Task: estimate the DFT (r2SCAN) result for NaNdMo2O8 (space group I-4).
Answer: shear elastic modulus 37 GPa and Young's modulus E 95 GPa

Task: estimate the DFT (r2SCAN) result for Heusler Fe2SnTi (space group Fm-3m).
Answer: shear elastic modulus 74 GPa and Young's modulus E 187 GPa

Q: What does DFT (r2SCAN) give for BGO (BGO)?
A: The shear elastic modulus is 45 GPa and the Young's modulus E is 108 GPa.

Task: estimate the DFT (r2SCAN) result for B4CoFe3 (space group Pm).
Answer: shear elastic modulus 159 GPa and Young's modulus E 391 GPa

Q: What does r2SCAN+rVV10 give for BaAsF (space group P21/m)?
A: The shear elastic modulus is 20 GPa and the Young's modulus E is 51 GPa.

Task: estimate the r2SCAN+rVV10 result for La3Sb2Te (space group Immm).
Answer: shear elastic modulus 33 GPa and Young's modulus E 83 GPa

Task: estimate the DFT (r2SCAN) result for In8Mg2Ni (space group P4/mmm).
Answer: shear elastic modulus 12 GPa and Young's modulus E 33 GPa

Task: estimate the r2SCAN+rVV10 result for Lu3Se2S2 (space group C2/m).
Answer: shear elastic modulus 43 GPa and Young's modulus E 105 GPa

Task: estimate the r2SCAN+rVV10 result for GeSb2Se4 (space group R3m).
Answer: shear elastic modulus 23 GPa and Young's modulus E 57 GPa

Q: What does DFT (r2SCAN) give for Ag3O (space group P-31m)?
A: The shear elastic modulus is 31 GPa and the Young's modulus E is 86 GPa.

Q: What does r2SCAN+U give for CoP2O7 (space group P21/c)?
A: The shear elastic modulus is 52 GPa and the Young's modulus E is 131 GPa.

Task: estimate the DFT (r2SCAN) result for O6PbSrTi2 (space group P4/mmm).
Answer: shear elastic modulus 110 GPa and Young's modulus E 276 GPa

Task: estimate the r2SCAN+rVV10 result for Be2CuGaSe4 (space group I-42m).
Answer: shear elastic modulus 42 GPa and Young's modulus E 107 GPa

Task: estimate the DFT (r2SCAN) result for Al2C2Nb3Ti (space group P3m1).
Answer: shear elastic modulus 122 GPa and Young's modulus E 298 GPa

Task: estimate the r2SCAN+rVV10 result for AsBi2Th3 (space group C2/m).
Answer: shear elastic modulus 36 GPa and Young's modulus E 94 GPa

Task: estimate the DFT (r2SCAN) result for Mo4Nb5Ti2 (space group C2/m).
Answer: shear elastic modulus 35 GPa and Young's modulus E 97 GPa

Q: What does r2SCAN+rVV10 give for Ba4O10Zr3 (space group I4/mmm)?
A: The shear elastic modulus is 78 GPa and the Young's modulus E is 199 GPa.

Q: What does DFT (r2SCAN) give for CuNb2Si2 (space group P4/mbm)?
A: The shear elastic modulus is 89 GPa and the Young's modulus E is 231 GPa.

Task: estimate the DFT (r2SCAN) result for In2IrO6 (space group P42/mnm).
Answer: shear elastic modulus 62 GPa and Young's modulus E 168 GPa

Task: estimate the DFT (r2SCAN) result for ScAlO3 (scandium aluminate) (space group P6_3cm).
Answer: shear elastic modulus 112 GPa and Young's modulus E 283 GPa
Measurements on ScAlO3 (perovskite, Pnma) find a shear modulus of 140 GPa (isotropic aggregate value).

Task: estimate the r2SCAN+rVV10 result for As7Ge4InRb2 (space group Cm).
Answer: shear elastic modulus 18 GPa and Young's modulus E 42 GPa

Q: What does DFT (r2SCAN) give for Al3As4In (space group P-43m)?
A: The shear elastic modulus is 40 GPa and the Young's modulus E is 101 GPa.

Task: estimate the r2SCAN+rVV10 result for Ni2N (dinickel nitride) (space group P4/mmm).
Answer: shear elastic modulus 87 GPa and Young's modulus E 235 GPa

Q: What does DFT (r2SCAN) give for rock-salt yttrium antimonide (space group Fm-3m)?
A: The shear elastic modulus is 40 GPa and the Young's modulus E is 100 GPa.